Computed values

RPBE gives RhAl (Pm-3m) (in shear on (110) along [001], other stresses relaxed) (remark: past the first instability in r2SCAN) a τ_true(γ = 21%) of 14.0 GPa, a τ_true(γ = 24.5%) of 14.5 GPa, a τ_true(γ = 28%) of 14.5 GPa and a τ_true(γ = 31.5%) of 14.2 GPa. r2SCAN-D4//ωB97X-D3(BJ) gives the pre-abstraction complex for In(CH3)3 + NH2 → In(CH2)(CH3)2 + NH3 (gas phase) (doublet) (remark: not checked against measurements) an enthalpy relative to the separated reactants at 298 K of -80.6 kJ/mol. HSE06 on r2SCAN+rVV10 geometries gives tetragonal (P42/nmc) ZrO2 with In on 6.25% of the cation sites and compensating vacancies on 1.56% of the O sites (clamped to the polar phase's (111) plane at +2% biaxial strain, in its own lowest orientation, one quasi-random Zr30In2O63 cell) (remark: the same calculation in r2SCAN+rVV10 missed its lab check; the tetragonal cell is distorted, and is tetragonal only on average) an energy difference from the polar Pca2_1 film, E − E_film(Pca2_1) of 0.9 meV per formula unit. HSE predicts that Ti replacing Mg in MgO (charge 0, spin 1, about C2h symmetry, nucleus: Ti with 6 O at 2.14 to 2.19 Å, part of the defect and with the most spin) (remark: transition-metal guests' couplings missed their lab check; the orbital term is left out, and may be large) has an A_dip(⁴⁷Ti) (A∥ = A_iso + 2A_dip) of -6.89 MHz. LDA predicts that the polar Pca2₁ phase of HfO2 with 6.25 cat.% Sr and compensating vacancies on 3.12% of O sites (clamped to the polar phase's (111) plane at +2% biaxial strain, in its own lowest orientation, one quasi-random Hf30Sr2O62 cell) (remark: not checked against measurements; the polar phase is strongly distorted; the best-oriented polar phase is strongly distorted) has an energy difference from the polar Pca2_1 film, E − E_film(Pca2_1) of 0.0 meV per formula unit. optB88-vdW//rev-vdW-DF2 predicts that the reaction H2* + O* → OH* + H* on Si-terminated Mo3Si(110) precovered with 14.8 Si per nm² (1.35 nm² cell) (remark: the same calculation in rev-vdW-DF2 missed its lab check on clean surfaces' barriers; the surface itself rearranges; the layer has a lower arrangement that the search missed; the barrier may be too high, as the path starts above the reactants' lowest state; a lower path, on which other bonds change too, may exist) has an activation barrier with respect to the separately adsorbed reactants of 2.09 eV and a reverse activation barrier from the separately adsorbed products of 1.71 eV. RPBE gives Sn at the coincidence-lattice interface between Ir(111) and Si-terminated 3C-SiC(111) (one solute atom per 0.77 nm², matched at 4:3 surface cells, rotated by 30°, SiC strained by 1.9% and 1.9%) (remark: the same calculation in r2SCAN missed its lab check; an idealized interface, with no sites tried inside the SiC; the conductor would break within itself first) a Rice-Wang embrittlement energy per solute atom, signed negative for embrittlers and positive for cohesion enhancers, solute ending up on the Ir fracture surface of -1.26 eV. B3LYP-D4/C-PCM predicts that acid hydrolysis of the Ge–O bond in the GeO2 cluster model Ge(OGeH3)(OH)2-OGeH3 by aqueous H3O⁺ (3 further explicit waters, etchant at 1 mol/L, associative path) (remark: this method missed its lab check; probably too high, as the hydronium must stay beside the bond) has a free energy rise between the two structures that determine the ωB97M-V barrier (25 °C) of 45.0 kJ/mol.